compound & space group & theory & electron effective mass along b [m0] & a-axis electron effective mass [m0] \\
\hline
sodium technetium bromide Na$_{2}$TcBr$_{6}$ & P2$_{1}$/c & r2SCAN+rVV10 & 2.1 & 3.2 \\